The 197Au Mössbauer spectrum of tetragonal Sr<sub>2</sub>AuZn<sub>4</sub>Ga<sub>3</sub> (P-4m2) was studied in r2SCAN, where its quadrupole splitting ΔE<sub>Q</sub> of Au equals 1.31 mm/s, its principal EFG component V<sub>zz</sub> at the Au site equals 12.3 ×10²¹ V/m² and its asymmetry parameter of the electric field gradient at Au equals 0.00.
Within r2SCAN, the 197Au Mössbauer spectrum of Pd2Pt4Au (C2/m) is found to have a quadrupole splitting ΔE<sub>Q</sub> of Au of 0.18 mm/s, a principal EFG component V<sub>zz</sub> at the Au site of 1.69 ×10²¹ V/m² and an asymmetry parameter of the electric field gradient at Au of 0.01.
Within r2SCAN, the 197Au Mössbauer spectrum of La3Mg3PtAu2 (P-62m) is found to have a quadrupole splitting ΔE<sub>Q</sub> of Au of 3.04 mm/s, a principal EFG component V<sub>zz</sub> at the Au site of 28.6 ×10²¹ V/m² and an asymmetry parameter of the electric field gradient at Au of 0.00.
Within r2SCAN, the 197Au Mössbauer spectrum of Sc4AuAlC2 (P-6m2) is found to have a quadrupole splitting ΔE<sub>Q</sub> of Au of 1.14 mm/s, a principal EFG component V<sub>zz</sub> at the Au site of 10.8 ×10²¹ V/m² and an asymmetry parameter of the electric field gradient at Au of 0.00.
Within r2SCAN, the 197Au Mössbauer spectrum of monoclinic Cu<sub>4</sub>Ag<sub>3</sub>Au<sub>2</sub> (C2/m) is found to have a quadrupole splitting ΔE<sub>Q</sub> of Au of 0.32 mm/s, a principal EFG component V<sub>zz</sub> at the Au site of 2.87 ×10²¹ V/m² and an asymmetry parameter of the electric field gradient at Au of 0.51.
The 197Au Mössbauer spectrum of trigonal BaSrAu<sub>2</sub>P<sub>2</sub> (P-3m1) was studied in r2SCAN, where its quadrupole splitting ΔE<sub>Q</sub> of Au equals 5.84 mm/s, its principal EFG component V<sub>zz</sub> at the Au site equals 55.1 ×10²¹ V/m² and its asymmetry parameter of the electric field gradient at Au equals 0.00.
The 193Ir Mössbauer spectrum of TiCo3Ir2Al2 (P-4m2) was studied in r2SCAN, where its quadrupole splitting ΔE<sub>Q</sub> of Ir equals 0.74 mm/s, its principal EFG component V<sub>zz</sub> at the Ir site equals 4.67 ×10²¹ V/m² and its asymmetry parameter of the electric field gradient at Ir equals 0.36.
Within r2SCAN+rVV10, the 197Au Mössbauer spectrum of rhombohedral YAuS<sub>2</sub> (R-3m) is found to have a quadrupole splitting ΔE<sub>Q</sub> of Au of -5.14 mm/s, a principal EFG component V<sub>zz</sub> at the Au site of -48.5 ×10²¹ V/m² and an asymmetry parameter of the electric field gradient at Au of 0.00.